First-principles data

| Formula | Space group | Theory | Lowest zone-centre optic mode frequency (negative when imaginary) [cm⁻¹] |
|---|---|---|---|
| Sn2GeSiO8 | P2/m | rigid-ion Morse (force field) | -223.6 |
| CsLiSO | P3m1 | SevenNet-0 (machine-learned potential) | -79.93 |